First-principles data

r2SCAN meta-GGA run on monoclinic Sr2MgIn2 in C2/m, no. 12 finished: shear modulus = 15.2 GPa, Young's modulus = 39.4 GPa, Poisson ratio = 0.29, density = 4.32 g/cm³, hydrostatic bulk modulus = 31.4 GPa, universal anisotropy index = 1.1
r2SCAN meta-GGA run on Ni8PtAs2 in Cm finished: electrons per atom (filled shells, Ni 3d) = 8.9, band centre from the Fermi level (filled shells, Ni 3d) = -1.86 eV, electrons per atom (filled shells, Pt 5d) = 9.1, band centre from the Fermi level (filled shells, Pt 5d) = -3.57 eV, electrons per atom (filled shells, As 4s) = 1.6, band centre from the Fermi level (filled shells, As 4s) = -12.80 eV